Computed values

Crystal & Space group & Case & Theory & D(E) averaged from about 0.4 eV below to about 0.4 eV above E$_F$ [states/eV per atom] \\
\hline
HfTi$_2$N$_3$ & P$\bar{3}$m1 & neutral $\mathrm{V_{Ti}}$ defect, 24 atoms per supercell & r²SCAN & 0.326 \\